First-principles data

monoclinic Pb$_{2}$Ti$_{3}$O$_{8}$ (C2/m) by r²SCAN+rVV10 -> average Pb Bader charge 1.46 e, average Ti Bader charge 2.32 e, average O Bader charge -1.23 e
rhombohedral ScRhF$_{6}$ (R$\bar{3}$) by DFT-r2SCAN -> average Sc Bader charge 2.27 e, average Rh Bader charge 1.76 e, average F Bader charge -0.67 e
tetragonal NbPd$_{2}$Cu (I4/mmm) by DFT-r2SCAN -> average Nb Bader charge 1.39 e, average Pd Bader charge -0.62 e, average Cu Bader charge -0.14 e
orthorhombic Fe$_{6}$Ni$_{5}$Ir (Cmmm) by DFT-r2SCAN -> average Fe Bader charge 0.40 e, average Ni Bader charge -0.27 e, average Ir Bader charge -1.03 e
monoclinic Tl$_{3}$Cr$_{2}$HfS$_{6}$ (C2/m) by DFT-r2SCAN -> average Tl Bader charge 0.47 e, average Cr Bader charge 1.40 e, average Hf Bader charge 2.26 e, average S Bader charge -1.08 e
cubic NiPdIn$_{2}$ (Fm$\bar{3}$m) by DFT-r2SCAN -> average Ni Bader charge -0.30 e, average Pd Bader charge -0.69 e, average In Bader charge 0.49 e
Sc6P5 (C2/m) by DFT-r2SCAN -> average Sc Bader charge 1.56 e, average P Bader charge -1.86 e
hexagonal Ba$_{2}$CuAgSb$_{2}$ (P$\bar{6}$m2) by r²SCAN+rVV10 -> average Ba Bader charge 1.32 e, average Cu Bader charge -0.18 e, average Ag Bader charge -0.37 e, average Sb Bader charge -1.04 e